DFT results

rev-vdW-DF2+U+SOC gives the (1 0 1) surface plane of GdFe2B2 (I4/mmm, #139) (13.4 Å thick) a workfunction of 4.8 eV.

GGA-PBEsol predicts that the point defect V_Al× in In3Ga2Al2As7 (I-4m2, #119) (28-atom supercell) has a calculated occupied-unoccupied gap of 0.000 eV.

SOGGA gives Pt2Ni12Si7 (P-6, #174) a density of states within about 0.4 eV of the Fermi energy of 0.448 states/eV per atom.

HSE06 hybrid DFT predicts that BaPdAgZn (R3m) has a density of states within about 0.4 eV of the Fermi energy of 0.346 states/eV per atom.